DFT results

- K8Ag8Mg8HfSn7O32 (space group P1), (100) surface: r²SCAN+rVV10 surface energy 1.00 J/m2
- CaSiTeO$_{6}$ (space group P6$_{3}$22, No. 182): HSE06 hybrid DFT computed band gap 5.40 eV
- Y$_{3}$NiSn$_{3}$ (space group C2/m, No. 12): HSE06 hybrid DFT computed band gap 0.00 eV
- Mg2CdF6 (space group P-31m): DFT (PBEsol) shear modulus 36 GPa, Young's modulus 94 GPa
- NaMg$_{7}$GeV$_{15}$O$_{32}$ (space group P1, No. 1): r²SCAN+U density 4.25 g/cm³, energy above competing phases 9 meV/atom
- Gd$_{3}$AlO(221) surface (space group Pm-3m, No. 221): r2SCAN meta-GGA work function 3.14 eV
- CdSe$_{2}$O$_{5}$ (space group C2/c, No. 15): r²SCAN+rVV10 net moment 0.00 μB/atom
- La$_{2}$YThN$_{4}$ (space group R-3m, No. 166): r2SCAN meta-GGA surface energy of the lowest termination of the easiest face 0.87 J/m², work function of the lowest termination of the easiest face 1.52 eV
- Pd$_{3}$Ge(011) surface (space group Pnma, No. 62): r2SCAN meta-GGA work function 4.75 eV
- Bi$_{2}$TeS$_{2}$ (space group R3m, No. 160): rev-vdW-DF2 density 7.04 g/cm³, energy above competing phases 12 meV/atom
- Ni$_{3}$Cu$_{3}$Ge$_{2}$Si (space group P-62m, No. 189): r2SCAN meta-GGA net moment 0.00 μB/atom
- FeIrAl2 (space group I4/mmm): r2SCAN meta-GGA net moment 0.00 μB/atom
- CaSb3S3Br5 (space group Pm): HSE06 hybrid DFT computed least direct gap 2.64 eV, computed band gap with spin-orbit coupling 2.43 eV
- RhSnCl5 (space group P212121), (110) surface: r2SCAN meta-GGA surface energy 0.02 J/m2
- Al$_{2}$GeTe (space group P3m1, No. 156): r2SCAN meta-GGA energy of formation -0.10 eV/atom
- La4Cu3Ge2O6 (space group C2/m), (001) surface: r2SCAN meta-GGA adsorption energy of whole H2 in r2SCAN -0.09 eV
- Ca$_{3}$SnO(20-21) surface (space group P6$_{3}$/mmc, No. 194): r2SCAN meta-GGA (remark: perhaps lowered by a distortion) surface energy 0.92 J/m2
- 2H-molybdenum sulfoselenide (space group P6$_{3}$mc, No. 186), H$_{i}$: r²SCAN+rVV10, against HSE06's band edges defect's donor level, below the conduction-band bottom 0.42 eV, defect's deepest level, from the nearer band edge 0.42 eV, formation energy of interstitial H⁺ at the valence-band top 1.22 eV
- LiZnAlS$_{3}$ (space group P2$_{1}$, No. 4): r2SCAN meta-GGA energy of formation -1.30 eV/atom
- germanium(II) selenide (GeSe) (space group P2$_{1}$3, No. 198): r2SCAN meta-GGA net moment 0.00 μB/atom
- Pt$_{2}$Ge$_{3}$ (space group Pnma, No. 62): r2SCAN meta-GGA energy of formation -0.41 eV/atom
- ZnGa$_{2}$GeP$_{4}$ (space group I-42m, No. 121): HSE06 hybrid DFT computed band gap 2.05 eV
- CaLaN (space group F-43m, No. 216): r²SCAN+rVV10 net moment 0.42 μB/atom
- copper(I) orthovanadate (Cu$_{3}$VO$_{4}$) (space group Pnnm, No. 58): r²SCAN+U volume 11.4 Å³/atom